Calculated properties

| Crystal | Symmetry | Functional | Result |
|---|---|---|---|
| La₄PtSn | P2₁/m | r²SCAN | DOS at E_F with SOC 0.92 per eV per atom |
| HfPdZn₄ | P6/mmm | r²SCAN | DOS at E_F with SOC 0.26 per eV per atom |
| Cu₂PdPt | P4/mmm | r²SCAN | DOS at E_F with SOC 0.77 per eV per atom |
| AgLa₂Pd₃Sb₄ | P4̄m2 | r²SCAN | DOS at E_F with SOC 0.36 per eV per atom |
| Ni₇Pt₄Ta | P1̄ | r²SCAN | DOS at E_F with SOC 0.87 per eV per atom; cohesive energy per atom with spin-orbit coupling (SOC) 5.22 eV/atom |
| V₃W | Immm | r²SCAN | DOS at E_F with SOC 1.26 per eV per atom; cohesive energy per atom with spin-orbit coupling (SOC) 5.41 eV/atom |
| Co₃Ir₃Ni₂ | C2/m | r²SCAN | DOS at E_F with SOC 1.16 per eV per atom; cohesive energy per atom with spin-orbit coupling (SOC) 5.21 eV/atom |
| As₃CTe₃Y₈ | R3̄m | r²SCAN+rVV10 | DOS at E_F with SOC 0.64 per eV per atom |
| Li₃PaSe₆Zr₂ | C2/m | r²SCAN | DOS at E_F with SOC 0.26 per eV per atom |
| Mg₅Pt | P6̄2m | r²SCAN | DOS at E_F with SOC 0.37 per eV per atom; cohesive energy per atom with spin-orbit coupling (SOC) 2.60 eV/atom |
| Ga₃HfSc | Cmcm | r²SCAN | DOS at E_F with SOC 0.40 per eV per atom |
| C₆HfTa₅ | C2/m | r²SCAN | DOS at E_F with SOC 0.29 per eV per atom; cohesive energy per atom with spin-orbit coupling (SOC) 8.20 eV/atom |